First-principles data

Formula	System	Method	Remark	Result
amorphous SiO2 with 4.1 OH per 100 Å² of surface	reaction O-[C4H12NSi]* + AlMe3 → O-AlMe2* + [C4H12NSi]Me (AlMe3 = trimethylaluminium) at a full inhibitor layer of bis(dimethylamino)dimethylsilane (bound by SiMe2(NMe2)2 + H* → SiC4H12N* + C2H7N; 2.1 per nm²), less one molecule per cell,, 1.45 nm² cell, gas at 10 Pa	transition-state theory on rev-vdW-DF2//r²SCAN+rVV10	not checked against measurements; one patch of a glass that a learned potential made; the reference layer relaxed to a lower form; the slab has a lower form; with estimated vibrations	log10 of the net rate per site in s⁻¹, ignoring competing reactions (150 °C) -13.3; log10 of the net rate per site in s⁻¹, ignoring competing reactions (250 °C) -10.8; log10 of the net rate per site in s⁻¹, ignoring competing reactions (350 °C) -9.1
InGaZnO4 in a low-density amorphous state at 5.24 g/cm³	O atom (bonded to 1 In, 1 Ga and 1 Zn; 3.79 Å from the defect) at interstitial H (charge -1; as H on metal; nearest metals In at 1.8 Å, In at 2.9 Å, Zn at 3.3 Å, In at 3.4 Å and Zn at 3.5 Å)	HSE06 on r²SCAN geometries	such values missed their lab check; a learned potential made the glass; usually not the lowest form at this charge	quadrupole coupling C_Q of ¹⁷O 6.13 MHz